Computed values

Ga2Al6N6AsP in Cm by r2SCAN meta-GGA → density 3.946 g/cm³, mean distance to the nearest neighbour 1.958 Å, lattice constant a 10.69 Å, lattice constant b 6.616 Å, lattice constant c 7.879 Å, β of the conventional cell 132.1 °
Y2IrPdC in P4/mmm by r2SCAN meta-GGA → density of states within about 0.4 eV of the Fermi level 0.387 states/eV per atom